F-43m AlP containing 3.8×10²⁰ cm⁻³ of Te_P defects (1.56% of P sites) (periodically repeated neutral dopants, lattice constants fixed at the undoped r2SCAN values, no SOC) was studied in TASK on r2SCAN geometries (remark: the same calculation in HSE06 missed its lab check), where its rigid-band electron optical effective mass of the undoped host at equal carrier density equals 0.374 mₑ and its unscreened intraband plasma energy ħω_p of the dopant-free host with the Fermi level rigidly shifted to the same electron density equals 1.18 eV. BAs (F-43m) with 6.25% of the B atoms replaced by Ge (2.3×10²¹ cm⁻³) (periodically repeated neutral dopants, lattice constants fixed at the undoped r2SCAN values, no SOC) was studied in DFT (r2SCAN) (remark: the same calculation in HSE06 missed its lab check), where its rigid-band electron optical effective mass of the undoped host at equal carrier density equals 0.404 mₑ and its unscreened intraband plasma energy ħω_p of the dopant-free host with the Fermi level rigidly shifted to the same electron density equals 2.79 eV. Si₃Ge:Ga (P-4m2, [Ga] = 1.9×10²⁰ cm⁻³, 0.521% of Si sites) (ordered (non-random) alloy, ordered array of neutral dopants, site adjacent to 2 Si and 2 Ge atoms, undoped-host r2SCAN cell, site point group C2v, SOC off) was studied in DFT (r2SCAN) (remark: the same calculation in HSE06 missed its lab check; another form is close in energy, and other methods may prefer it), where its rigid-band optical mass of the undoped host at the same hole density equals 0.315 mₑ and its unscreened ħω_p (undoped host, rigid bands, same hole concentration) equals 0.908 eV. Within HSE06 on r2SCAN geometries, AlP (F-43m) with C on 6.25% of the P sites (1.5×10²¹ cm⁻³) (periodic array of neutral dopants, at the undoped r2SCAN lattice, no spin-orbit coupling) (remark: this method missed its lab check) is found to have a rigid-band optical mass of the undoped host at the same hole density of 0.638 mₑ and an unscreened ħω_p (undoped host, rigid bands, same hole concentration) of 1.81 eV.